Computed values

HISS predicts that antisite C on the Si sublattice next to a Cl substitutional on C (C_Si–Cl_C) in 4H-SiC (h site of C, k site of Si, net magnetization 0 μB in the +3 charge state and 1 μB in the +2 charge state, +2 charge state in a metastable structure) has a mass-weighted structural difference ΔQ = (Σ mi ΔR_i²)^½ between charge states +3 and +2 of 0.68 amu^½ Å and a largest atomic displacement between the +3 and +2 charge states of 0.07 angstrom.